DFT results

When ordered Cd₀.₈Mg₀.₂S₀.₈Se₀.₂ [No. 160] (+1.6% (112̄0) biaxial strain) is calculated with DFT (r2SCAN) (remark: doubtful), the mean electronic relative permittivity is 5.307 and the long-wavelength refractive index (mean over directions) is 2.304.

We ran DFT (r2SCAN) on ordered Cs₀.₅K₀.₅NbO₃ [No. 160] and found that its mean electronic relative permittivity is 4.582, its long-wavelength refractive index (mean over directions) is 2.141 and its birefringence (extraordinary less ordinary index) is -0.156.

We ran DFT (r2SCAN) on BaSrPb4Te6 [C2/m] and found that its mean electronic relative permittivity is 12.71 and its long-wavelength refractive index (mean over directions) is 3.565.

We ran DFT (PBEsol) on PdCsBr₃ [No. 12] (ε_biax = +4.5% in the (100) plane, all other strains zero) (remark: doubtful) and found that its mean electronic relative permittivity is 3.556 and its long-wavelength refractive index (mean over directions) is 1.886.

We ran DFT (LDA) on Rb2TiBrCl5 [I4mm] and found that its mean electronic relative permittivity is 3.569, its long-wavelength refractive index (mean over directions) is 1.889 and its birefringence (extraordinary less ordinary index) is 0.047.

When CdZn5SSe5 [Pm] is calculated with DFT (PBEsol) (remark: doubtful), the mean electronic relative permittivity is 7.318 and the long-wavelength refractive index (mean over directions) is 2.705.

When ordered Sr₂AsCl₀.₅Br₀.₅ [No. 10] (-1% (100) biaxial strain) is calculated with EV93, the mean electronic relative permittivity is 5.143 and the long-wavelength refractive index (mean over directions) is 2.268.

When LaY2Tl3Se6 [C2/m] is calculated with DFT (r2SCAN), the mean electronic relative permittivity is 7.126 and the long-wavelength refractive index (mean over directions) is 2.670.

We ran r2SCAN+D3(BJ) on ordered Ca₂Mg₀.₅Zn₀.₅O₃ [No. 12] and found that its mean electronic relative permittivity is 3.692 and its long-wavelength refractive index (mean over directions) is 1.921.

When Al₂GaN₂Sb [No. 4] is calculated with DFT (PBEsol) (remark: doubtful), the mean electronic relative permittivity is 12.34 and the long-wavelength refractive index (mean over directions) is 3.513.

We ran SG4 on AlGa₄InP₆ [No. 156] (remark: doubtful) and found that its mean electronic relative permittivity is 10.43 and its long-wavelength refractive index (mean over directions) is 3.229.

We ran DFT (PBEsol) on Cd3Zn3S5Se [P3m1] (remark: doubtful) and found that its mean electronic relative permittivity is 6.484, its mean lattice thermal conductivity at 300 K is 7.607 W/(m K), its lattice thermal conductivity across the c axis at 300 K is 8.567 W/(m K), its lattice thermal conductivity along the c axis at 300 K is 5.687 W/(m K), its mean lattice thermal conductivity at 300 K with a single isotope of each element is 7.881 W/(m K) and its long-wavelength refractive index (mean over directions) is 2.546.

When AgInSO5 [C2/c] is calculated with DFT (r2SCAN), the mean electronic relative permittivity is 3.291 and the long-wavelength refractive index (mean over directions) is 1.814.

We ran DFT (PBEsol) on Cs2SrF4 [I4/mmm] (+1% biaxial strain in the (001) plane, other dimensions held) and found that its mean electronic relative permittivity is 2.263, its long-wavelength refractive index (mean over directions) is 1.504 and its birefringence (extraordinary less ordinary index) is 0.020.

We ran DFT (PBEsol) on CsPSO₂ [No. 71] and found that its mean electronic relative permittivity is 2.634 and its long-wavelength refractive index (mean over directions) is 1.623.

We ran HLE16 on Mg₅CaN₄ [No. 5] and found that its mean electronic relative permittivity is 5.369 and its long-wavelength refractive index (mean over directions) is 2.317.